Calculated properties

We ran DFT (LDA) on Mn2IrO4 (P2/m) and found that its average DOS within approximately ±0.4 eV of the Fermi level is 0.271 states/eV per atom, its spin polarization around the Fermi energy is 31.76 % and its largest atomic spin magnetic moment is 4.346 μ_B.

We ran DFT (r2SCAN) on PbSn4HgSe6 (P2/m) (under biaxial strain of +1% in the (010) plane) and found that its average DOS within approximately ±0.4 eV of the Fermi level is 0.215 states/eV per atom, its strain energy is 1.194 meV/atom and its mean in-plane stress σ_∥ (positive = tensile) is 0.687 GPa.

When Ag6BiSbS4Se4 (P1) is calculated with DFT (LDA), the average DOS within approximately ±0.4 eV of the Fermi level is 0.369 states/eV per atom.

When FePd4Zn (P4/mmm) ([110]–[001] shear strain: +1.2%) is calculated with DFT (r2SCAN) (remark: not the ground state), the average DOS within approximately ±0.4 eV of the Fermi level is 0.522 states/eV per atom and the largest atomic spin magnetic moment is 3.386 μ_B.

We ran DFT (LDA) on Mg5Zn (Pmma) and found that its average DOS within approximately ±0.4 eV of the Fermi level is 0.371 states/eV per atom.

We ran DFT (PBEsol) on SnGeC4 (P-3m1) and found that its average DOS within approximately ±0.4 eV of the Fermi level is 0.149 states/eV per atom.

When Ca2Ag7AuP4 (Pm) is calculated with DFT (LDA), the average DOS within approximately ±0.4 eV of the Fermi level is 0.178 states/eV per atom.

We ran DFT (r2SCAN) on W5CoRu5Pt (Imm2) and found that its average DOS within approximately ±0.4 eV of the Fermi level is 0.802 states/eV per atom.

When MnTaMoIr (P42/mmc) is calculated with DFT (PBEsol), the average DOS within approximately ±0.4 eV of the Fermi level is 0.571 states/eV per atom, the spin polarization around the Fermi energy is 45.98 %, the largest atomic spin magnetic moment is 3.041 μ_B, the element-resolved orbital moment for the most magnetic element is 0.078 μ_B and the relative energy E_rel (reference: F-43m ordering) is -38.50 meV/atom.

We ran mBEEF on Pt3Ni5Ge3Si5 (Cm) and found that its average DOS within approximately ±0.4 eV of the Fermi level is 0.302 states/eV per atom.

We ran r²SCAN+SOC on Mg3PdAu5Zn3 (Imm2) and found that its average DOS within approximately ±0.4 eV of the Fermi level is 0.252 states/eV per atom.

We ran r²SCAN+rVV10 on Ta2WVTe8 (P3m1) (remark: doubtful: the cells may be in different spin or electronic states, so their differences needn't come from the stated change) and found that its average DOS within approximately ±0.4 eV of the Fermi level is 0.459 states/eV per atom and its spin polarization around the Fermi energy is 8.91 %.

When TaAs (Cmcm) is calculated with hybrid DFT (HSE06), the average DOS within approximately ±0.4 eV of the Fermi level is 0.348 states/eV per atom.

We ran DFT (PBEsol) on MnNi2 (P2_1/m) (-1.5% [100] uniaxial strain) and found that its average DOS within approximately ±0.4 eV of the Fermi level is 1.283 states/eV per atom, its largest atomic spin magnetic moment is 2.679 μ_B, its strain energy is 2.038 meV/atom and its uniaxial stress σ (positive in tension) is -3.931 GPa.

We ran optB86b-vdW on HfTiTa2Si8 (P2) ([001]–[010] shear strain: +6.75%) and found that its average DOS within approximately ±0.4 eV of the Fermi level is 0.283 states/eV per atom, its strain energy is 20.29 meV/atom and its shear stress is 6.490 GPa.

We ran HSEsol on D8m W5Si3 (at 12 GPa) and found that its average DOS within approximately ±0.4 eV of the Fermi level is 0.403 states/eV per atom.

When PdPtNi2Si4 (P1) is calculated with DFT (r2SCAN), the average DOS within approximately ±0.4 eV of the Fermi level is 0.295 states/eV per atom.

When Ge3Si2C (P3m1) (at 4 GPa) is calculated with rMS-RPBEl, the average DOS within approximately ±0.4 eV of the Fermi level is 0.117 states/eV per atom.

We ran OFR2 on Al2Ru (P4/mmm) and found that its average DOS within approximately ±0.4 eV of the Fermi level is 0.395 states/eV per atom.

When Ru2TaVO8 (Imm2) is calculated with TASK, the average DOS within approximately ±0.4 eV of the Fermi level is 0.422 states/eV per atom.

We ran optPBE-vdW on CaFe7O12 (Im-3) (remark: not the ground state) and found that its average DOS within approximately ±0.4 eV of the Fermi level is 0.790 states/eV per atom, its spin polarization around the Fermi energy is -84.23 % and its largest atomic spin magnetic moment is 2.641 μ_B.

We ran HSE06+D3(BJ) on TaPt4S7Se3 (P3m1) ([1-100]–[0001] shear strain: +6.75%) and found that its average DOS within approximately ±0.4 eV of the Fermi level is 0.116 states/eV per atom.

When WMo2SnSe8 (P3m1) is calculated with HSE06+D3(BJ), the average DOS within approximately ±0.4 eV of the Fermi level is 0.145 states/eV per atom.

We ran DFT (PBEsol) on Fe6CoPt2Ni3 (P4mm) and found that its average DOS within approximately ±0.4 eV of the Fermi level is 0.908 states/eV per atom, its spin polarization around the Fermi energy is -48.86 % and its largest atomic spin magnetic moment is 2.765 μ_B.